DFT results

Q: What does hybrid DFT (HSE06) give for Fe2PdPt6 (C2/m) (remark: doubtful: it includes the strain energy of another functional's geometry)?
A: The formation energy per atom is -0.36 eV per atom.

Task: estimate the GAM result for NpSi3 (P4/mmm).
Answer: theoretical E_g 0.00 eV

Task: estimate the RPA@r2SCAN result for Mo2Co3Ni3 (P-6m2).
Answer: formation energy per atom 0.02 eV per atom

Task: estimate the DFT (r2SCAN) result for InGa2 (I4/mmm) (remark: doubtful: the k-mesh, or the interpolation on it, may be too coarse).
Answer: V/N 20.9 Å³/atom